Calculated properties

La2Al (P-62m) by DFT (r2SCAN) -> ρλ product along the least favorable axis 60.8 ×10⁻¹⁶ Ω m², degree of transport spin polarisation 88 %
Ga4Au7Ca3 (C2/m) by DFT (r2SCAN) -> ρλ product along the least favorable axis 21.7 ×10⁻¹⁶ Ω m²
Zn13Rh (C2/m) by DFT (r2SCAN) -> ρλ product along the least favorable axis 17.9 ×10⁻¹⁶ Ω m²
Sc6CoIn2 (P-62m) by DFT (r2SCAN) -> ρλ product along the least favorable axis 57.3 ×10⁻¹⁶ Ω m², degree of transport spin polarisation 11 %
PtPdNbTa (P4mm) by DFT (r2SCAN) -> ρλ product along the least favorable axis 17.9 ×10⁻¹⁶ Ω m²
PtMg3 (P6_3/mmc) by DFT (r2SCAN) -> ρλ product along the least favorable axis 11.4 ×10⁻¹⁶ Ω m²
Ga3RuSr2 (P6_3/mmc) by DFT (r2SCAN) -> ρλ product along the least favorable axis 21.5 ×10⁻¹⁶ Ω m²
Ag5MgS4 (Immm) by DFT (r2SCAN) -> ρλ product along the least favorable axis 37.3 ×10⁻¹⁶ Ω m²